rev-vdW-DF2 gives the band of the symmetric Si-Cl stretch of Cl bonded to Si (mixed with the skeletal bend at SiH bonded to two Cl and O; one mode per cell) at the reacting site before the step O-SiHCl2* + H2O → O-SiHCl(OH)* + HCl (earlier: SiHCl3 binds at O-H and loses Cl as HCl) on a-SiO$_{2}$ with 4.1 surface OH sites per nm² (simulation cell of 1.5 nm²) (remark: such values missed their lab check in r2SCAN+rVV10; one small patch, and a learned potential made the glass; less sure, as it couples to atoms that were held) a harmonic frequency ω of 483 1/cm.
rev-vdW-DF2 gives the band of the bend of SiH bonded to three Si (4 modes per cell) at the reacting site before the step SiH3Cl(g) → SiH3* + Cl* (at two bonded surface atoms (bare Si and bare Si)) on H/Si(110) (H-capped everywhere but the reacting site) (simulation cell of 1.3 nm²) an intensity-weighted band centre (harmonic) of 606 1/cm.